First-principles data

* BiOBr monolayer in contact with Au(100): r²SCAN+rVV10 work per unit area to rigidly separate the interface 0.415 J/m2, interfacial separation d_int 2.983 angstrom, contact work function 5.139 eV, shift of the vacuum level caused by the 2D overlayer -0.521 eV
* SnSe monolayer in contact with Nb(110): r²SCAN+rVV10 (remark: the sheet didn't stay whole) work per unit area to rigidly separate the interface 4.024 J/m2, interfacial separation d_int 2.365 angstrom, contact work function 4.622 eV, shift of the vacuum level caused by the 2D overlayer -0.098 eV
* GaSe monolayer in contact with AuIn2(111): r²SCAN+rVV10 work per unit area to rigidly separate the interface 0.295 J/m2, interfacial separation d_int 3.112 angstrom, contact work function 4.211 eV, shift of the vacuum level caused by the 2D overlayer -0.111 eV
* monolayer arsenene on MoSi2(110): r²SCAN+rVV10 work per unit area to rigidly separate the interface 1.355 J/m2, interfacial separation d_int 2.477 angstrom, contact work function 4.214 eV, shift of the vacuum level caused by the 2D overlayer 0.185 eV